First-principles data

rutile TiO2 codoped with 2 Ga_Ti and 1 Mo_Ti per 16 f.u., most stable of the configurations tested, unstressed, monoclinic Cm, axes as in ideal rutile with a ≤ b
functional: PBEsol on r2SCAN+rVV10 geometries
remark: this method missed its lab check
optical permittivity along a: 6.92
optical permittivity along b: 6.92
optical permittivity along c: 8.21

8-formula-unit CaTiO3 perovskite supercell with 1 Na substituted for Ca and 1 F for O, unstressed, most stable arrangement identified, Pm space group, pseudo-cubic notation with a ≤ b ≤ c
functional: PBEsol on r2SCAN+rVV10 geometries
remark: this method missed its lab check
optical permittivity along a: 6.08
optical permittivity along b: 5.81
optical permittivity along c: 5.98

anatase TiO2 with 4 Zn for Ti and 8 Ta for Ti in 12 formula units, lowest arrangement found, stress-free, space group P-1, the ideal anatase cell's axes a ≤ b
functional: PBEsol on r2SCAN+rVV10 geometries
remark: this method missed its lab check
optical permittivity along a: 4.87
optical permittivity along b: 5.00
optical permittivity along c: 4.59

rutile TiO2 codoped with 2 In_Ti and 1 Mo_Ti per 16 f.u., lowest-energy config. found, stress = 0, SG P1, ideal rutile axes, a ≤ b
functional: GGA-PBEsol
remark: the same calculation in PBEsol on the r2SCAN+rVV10 structure missed its lab check; the rutile cell can't hold a distortion that may lower it
optical permittivity along a: 6.66
optical permittivity along b: 6.63
optical permittivity along c: 7.74